Calculations on PtPd2Au (P4/mmm) with rMS-RPBEl yield an electronic DOS in a window of about ±0.2 eV centered on the Fermi energy of 1.432 states/eV per atom and a ⟨v<sub>F</sub>⟩ of 2.837 10⁵ m/s.
Calculations on CoNi<sub>3</sub>Al<sub>4</sub> (Pmmm) (ε<sub>biax</sub> = +1% in the (100) plane) with LAK yield an electronic DOS in a window of about ±0.2 eV centered on the Fermi energy of 0.434 states/eV per atom.
Calculations on WGaI<sub>6</sub> (F-43m) with r2SCAN+SOC yield an electronic DOS in a window of about ±0.2 eV centered on the Fermi energy of 0.868 states/eV per atom.
Calculations on Sn<sub>2</sub>C<sub>3</sub> (Imma) with r2SCAN+D3(BJ) (remark: doubtful: the k-mesh, or the interpolation on it, may be too coarse) yield an electronic DOS in a window of about ±0.2 eV centered on the Fermi energy of 0.327 states/eV per atom.
Calculations on LaCuAl (P-6m2) (lattice fixed to that of LaPdAl) with DFT-HSE06 yield an electronic DOS in a window of about ±0.2 eV centered on the Fermi energy of 0.843 states/eV per atom and a ⟨v<sub>F</sub>⟩ of 3.663 10⁵ m/s.
Calculations on FeRh3Al2 (P4/mmm) with DFT-PBEsol yield an electronic DOS in a window of about ±0.2 eV centered on the Fermi energy of 0.510 states/eV per atom, a near-E<sub>F</sub> spin polarization of -65.83 %, a Hill-averaged shear modulus G<sub>H</sub> of 101.5 GPa, an E<sub>Hill</sub> of 263.4 GPa, an elastic stiffness c11 of 313.2 GPa and an elastic stiffness c12 of 160.0 GPa.
With rSCAN, we obtain for LaZrPd<sub>6</sub> (P4/mmm) an electronic DOS in a window of about ±0.2 eV centered on the Fermi energy of 0.177 states/eV per atom.
With DFT (LDA), we obtain for In<sub>2</sub>Cu<sub>2</sub>BiSb (P-4m2) (external pressure of 1 GPa) (remark: doubtful: the k-mesh, or the interpolation on it, may be too coarse) an electronic DOS in a window of about ±0.2 eV centered on the Fermi energy of 0.478 states/eV per atom.
Calculations on Ta<sub>2</sub>Si (I4/mcm) (uniaxial strain ∥ [100]: -1.6%) with HISS yield an electronic DOS in a window of about ±0.2 eV centered on the Fermi energy of 0.341 states/eV per atom, an energy relative to the unstrained structure of 3.593 meV per atom and a uniaxial stress σ (positive in tension) of -4.386 GPa.
With rSCAN, we obtain for Sc<sub>6</sub>In<sub>2</sub>N (Fm-3m) (+3% (111) biaxial strain, out-of-plane dimension fixed) an electronic DOS in a window of about ±0.2 eV centered on the Fermi energy of 1.018 states/eV per atom.
With DFT-r2SCAN, we obtain for Ni<sub>2</sub>Cu<sub>2</sub>Zn (R-3m) an electronic DOS in a window of about ±0.2 eV centered on the Fermi energy of 0.712 states/eV per atom, a near-E<sub>F</sub> spin polarization of -58.16 % and a largest single-site spin moment (m<sub>max</sub>) of 0.685 μ_B.
With HISS, we obtain for FeCo<sub>3</sub>Pt (P2<sub>1</sub>/m) (ε<sub>biax</sub> = +1.5% in the (001) plane) (remark: doubtful: the cells may be in different spin or electronic states, so their differences needn't come from the stated change) an electronic DOS in a window of about ±0.2 eV centered on the Fermi energy of 0.219 states/eV per atom, a near-E<sub>F</sub> spin polarization of -21.45 % and a largest single-site spin moment (m<sub>max</sub>) of 3.359 μ_B.